According to r2SCAN+rVV10, the (10-10) facet of V2AlN (space group P6_3/mmc) has a surface energy γ of 2.15 J/m^2.
At the DFT (r2SCAN) level, the (3 1 -1) facet of SnTaNbO6 (space group Cc) shows a surface energy γ of 0.82 J/m^2.
At the DFT (r2SCAN) level, the (1 0 0) facet of orthorhombic MgSnN2 shows a surface energy γ of 1.78 J/m^2.
According to DFT (r2SCAN), the (1 0 -2) facet of AgHf14ZrO32 (space group P1) has a surface energy γ of 1.48 J/m^2.
At the DFT (r2SCAN) level, the (31-3) surface of Ni5Ge3 (space group C2/c) (no spin) shows a surface energy γ of 1.62 J/m^2.
According to DFT (r2SCAN), the (3 3 -1) facet of MgZn2Se3 (space group Cc) has a surface energy γ of 0.46 J/m^2.
According to DFT (r2SCAN), the (1 1 0) facet of Ta4MoFe (space group P4/mmm) has a surface energy γ of 2.79 J/m^2.
According to r2SCAN+rVV10, the (2 1 0) facet of HfRh3B (space group Pm-3m) has a surface energy γ of 2.73 J/m^2.
At the DFT (r2SCAN) level, the (11-21) facet of Ta2Ni3Ge (space group P6_3/mmc) shows a surface energy γ of 2.54 J/m^2.
At the r2SCAN+rVV10 level, the (1 1 0) facet of MgZn3Te4 (space group I-42m) shows a surface energy γ of 0.44 J/m^2.
At the r2SCAN+rVV10 level, the (0 3 1) facet of Sc7As2Te2 (space group Imm2) shows a surface energy γ of 1.14 J/m^2.
At the DFT (r2SCAN) level, the (010) surface of Ir8As23S (space group Pm) shows a surface energy γ of 1.07 J/m^2.